First-principles data

- Sr3BiBr3 [Pm-3m], gap: HSE06: the Bethe-Salpeter equation (on r2SCAN's bands, from HSE06's gap) photon energy of the first bright exciton (counted from HSE06's gap) 1.97 eV